DFT results

- ordered Sc0.5In0.5N(10-10) surface (R-3m), d_slab = 5.6 Å: WC (remark: doubtful: it includes the strain energy of another functional's geometry) surface energy σ 2.67 J/m^2